SnP2S6 in R3 was studied in vdW-DF3-opt2, where its magnetization M equals 0.0 Bohr magnetons per atom. Si: silicon with 5 H added, structure ec16a3 was studied in our DFT code (PBEsol), where its total energy change from the initial state equals -1.01 eV. Within r2SCAN, TiSnO3 in R-3c is found to have a volume per atom of 12 Å^3/atom. orthorhombic LaIn₂ in Imma, No. 74 was studied in r²SCAN+rVV10, where its maximum local magnetic moment equals 0.16 μ_B, its saturation magnetic polarisation J_s equals 0.05 T, its magnitude of the spin polarisation P at the Fermi energy equals 2 % and its E(lowest non-FM order) − E(FM) equals 16 meV per magnetic atom. Within r²SCAN+rVV10, B2 TlBr is found to have an E_form of -1.0 eV atom⁻¹. When it is measured, the formation enthalpy is -173 kJ/mol (CsCl type). orthorhombic CaMg₂Al₂₀ in Cmcm, No. 63 was studied in r2SCAN, where its volume per atom equals 18 Å^3/atom. a layer of silicon 20 nm thick, doped with 7.5×10²⁰ cm⁻³ phosphorus on a substrate with 1×10¹⁸ cm⁻³ boron and held at 1250 °C for 0.0047 s with the interstitial concentration scaled by a factor of 0.68 was studied in VASP (r²SCAN) with the Fermi model, where its extent of dopant drive-in equals 14.7 nm, its electrical sheet resistance equals 187 Ω/sq, its profile abruptness at X_j equals 1.25 nm/decade and its active surface doping concentration equals 33.0 10¹⁹ cm⁻³. Within DD-r²SCANH with spin-orbit coupling, orthorhombic Li₃AgO₂ in Ibam, No. 72 is found to have a calculated energy gap of 3.6 eV. Within VASP (PBE), Au dissolved in Rh at 750°C under +1.5 GPa (remark: positive pressure is hydrostatic tension) is found to have an exchange barrier of 1.12 eV, an attempt frequency of 2.63 THz, a diffusion activation energy Q_solute of 3.22 eV and a log₁₀ solute diffusivity (cm²/s) of -17.33. Within our DFT code (r²SCAN), Be-doped GaP (10^17 cm⁻³) grown at 900 °C with an anion share of 0 is found to have a common logarithm of the number of holes per cubic centimeter of 16.98, an acceptor level above the valence band maximum of 0.0392 eV, a log₁₀ solid solubility (cm⁻³) of 19.40 and a dopant supersaturation of -0.982 eV. monoclinic CdGa₂Se₂S₂(101̄) surface in C2, No. 5 was studied in HSE06, with the vacuum from r²SCAN+rVV10, where its IP (HSE06, most stable facet) equals 7.31 eV and its HSE06 electron affinity equals 4.46 eV. tetragonal TmAgS₂ in I4₁md, No. 109 was studied in r2SCAN, where its crystal density equals 6.65 g/cm^3 and its formation energy with respect to competing phases equals 19 meV atom⁻¹. Within RPBE, orthorhombic KVO₂(OH)₂ in P2₁2₁2₁, No. 19 (compare: mixture) is found to have a RPBE equilibrium volume of 15.68 Å^3/atom and a ΔE_f (RPBE) of -1.754 eV atom⁻¹. Within VASP (PBEsol), BAs, doped with 10^15.7 cm⁻³ Mg, grown at 1600 °C with anion share 1 and 10^−1 bar of hydrogen, annealed at 1000 °C is found to have a common logarithm of the number of holes per cubic centimeter of 17.63, an acceptor level above the valence band maximum of 0.0849 eV, a log10 of the compensating charge density in cm⁻³ of 14.92, a log₁₀ solid solubility (cm⁻³) of 13.33 and a dopant supersaturation of 0.881 eV. Within r2SCAN, rhombohedral ScGa₃O₆ in R3, No. 146 is found to have an E_form of -2.5 eV atom⁻¹. Within r2SCAN, orthorhombic SmLu₂Pd₂ in Cmmm, No. 65 is found to have an E_form of -0.7 eV atom⁻¹. orthorhombic LiAlGeSe₄ in I222, No. 23 was studied in DD-RSH-CAM with spin-orbit coupling, where its calculated energy gap equals 3.1 eV. Within r²SCAN+rVV10, monoclinic HfWAs₄(201̄) surface in Cm, No. 8 is found to have a surface formation energy of 1.2 J m⁻². tetragonal RbLiWO₄ in I4̄, No. 82 was studied in r2SCAN, where its volume per atom equals 19 Å^3/atom. The (10-10) surface of BaPt in P63/mmc was studied in r2SCAN, where its work function equals 1.8 eV. Within rev-vdW-DF2, orthorhombic YOBr in Pmmn, No. 59 is found to have a calculated energy gap of 4.3 eV. Within PBE, orthorhombic LuB in Cmcm, No. 63 is found to have a magnetization M of 0.0 Bohr magnetons per atom. ScWReO8 in P3m1 was studied in r2SCAN, where its maximum eigenvalue of the hole effective-mass tensor equals 10.48 mₑ, its splitting between the top two valence bands at the VBM equals 0.15 eV, its smallest splitting between the lowest and next conduction bands near the conduction band minimum equals 0.00 eV and its smallest separation ΔE_min to the next band for near-edge hole states equals 0.00 eV. Within PET-MAD, on a structure that it relaxed and DFT didn't, hexagonal Ti₃SiC₂(0001) surface in P6₃/mmc, No. 194 is found to have a Cl adsorption energy from a machine-learned potential (structure relaxed with the same potential) of -3.65 eV, a MLIP adsorption energy of OH (MLIP-relaxed structure) of -3.04 eV and a ΔE_ads(Cl) − ΔE_ads(OH) (MLIP energies, MLIP-relaxed geometry) of -0.60 eV.